HSE06 hybrid DFT predicts that PdNb₂Te₄Se₂ [Cm] has a calculated E_gap of 0.00 eV. DFT (PBEsol) predicts that the (100) surface of Ga3Al2P5 [Imm2] (7.7 Å film) has a calculated E_gap of 1.21 eV. r2SCAN meta-GGA predicts that Y₆GaTe₅ (yttrium gallium telluride) [C2/m] has a calculated E_gap of 0.00 eV. HSE06 hybrid DFT predicts that the (010) surface of IrB [Pnma] (5.7 Å film) has a calculated E_gap of 0.00 eV. HSE06 hybrid DFT predicts that the (100) surface of Y2Pt2Bi [P4/mbm] (3.9 Å film) has a calculated E_gap of 0.00 eV. HSE06 hybrid DFT predicts that a (100) film of CaScTaIr₂ intermetallic (thickness of about 9 Å, with substitution of the outermost Ir by Ru) has a calculated E_gap of 0.00 eV. HSE06 hybrid DFT gives Sr₂P₂O₇(110) surface [C2/m] (slab thickness = 11.4 Å) a calculated E_gap of 5.65 eV. OFR2 gives SrAuSn2 [Cmcm] a calculated E_gap of 0.00 eV. HISS gives a (11-20) film of RuAgCu2 (about 8 Å thick, with Rh for the outermost Ag) a calculated E_gap of 0.00 eV. HISS predicts that ZnInNO(100) surface [Pca2₁] (slab thickness = 5.9 Å) has a calculated E_gap of 2.38 eV. vdW-DF-C09 gives Mg12Zn2InGa3 [P-6] a calculated E_gap of 0.00 eV. DFT (PBEsol) gives Cd₃Hg₂Se₂Te₃(010) surface [Cm] (slab thickness = 4.5 Å) a calculated E_gap of 1.59 eV. HSE06 hybrid DFT gives Sr₂Au₃Ga₆ intermetallic [P-62m] a calculated E_gap of 0.00 eV. GW (G₀W₀@r2SCAN) predicts that the (100) surface of MgZnO2 [Pmma] (10.6 Å film) has a calculated E_gap of 4.89 eV. In experiments on Mg0.5Zn0.5O (alloy), the band gap is 4.5 eV (film, metastable solid solution). HSE06 hybrid DFT gives scheelite-type LuVO₄(101) surface [I4₁/a] (slab thickness = 4.5 Å) a calculated E_gap of 5.19 eV. Experimentally, bulk LuVO4 (I41/amd) has a band gap of 3.8 eV (single crystal). HSEsol gives the (110) surface of WCrFeAl [F-43m] (4.1 Å film) a calculated E_gap of 0.00 eV. HSE06 hybrid DFT gives the (100) surface of PdCuIn4 [I422] (13.2 Å film) a calculated E_gap of 0.00 eV. TASK predicts that Mg2Cd3S2Te3 [I-4m2] has a calculated E_gap of 2.68 eV. HSE06 hybrid DFT gives the (11-20) facet of Ca₅Mg intermetallic [P-6m2] (slab thickness = 3.8 Å) a calculated E_gap of 0.00 eV. HSE06+D3 gives AgC₄N₃ [Ima2] a calculated E_gap of 4.87 eV. OFR2 gives a sheet of NbSiSe [P4/nmm] (1 monolayer) a calculated E_gap of 0.00 eV. HSE06 hybrid DFT gives Sn₄S₇O [R3m] a calculated E_gap of 1.91 eV. mBEEF gives ordered Sn₀.₈Ge₀.₂Te(11-20) surface [R-3m] (slab thickness = 8.8 Å) a calculated E_gap of 0.48 eV. r2SCAN+SOC gives Ba₂Y₂O₅ (barium yttrium oxide) [C2/m] a calculated E_gap of 3.34 eV. DFT (PBEsol) gives Ti₃Ni₂Pt₂Bi₄ intermetallic [C2] a calculated E_gap of 0.35 eV. DFT (PBEsol) gives the (110) facet of Rh₈Cu intermetallic [I4/mmm] (slab thickness = 5.6 Å) a calculated E_gap of 0.00 eV. HISS predicts that the (110) facet of Ir₃PtGa₄ intermetallic [P4/mmm] (slab thickness = 8.2 Å) has a calculated E_gap of 0.00 eV. HISS predicts that K₃NbO₂S₂(110) surface [Fmm2] (slab thickness = 6.9 Å) has a calculated E_gap of 4.36 eV. sX-LDA predicts that the (010) surface of Mg5SSe4 [Immm] (8.1 Å film) has a calculated E_gap of 2.14 eV. HSE06 hybrid DFT predicts that Rb₂PdI₆ (rubidium palladium iodide) [Fm-3m] has a calculated E_gap of 0.57 eV. LDA+U+SOC predicts that a (110) film of SrLa2 (about 8 Å thick) has a calculated E_gap of 0.00 eV. HSE06 hybrid DFT predicts that the (110) surface of Ir4Zn5 [I4/mmm] (22.5 Å film) has a calculated E_gap of 0.00 eV.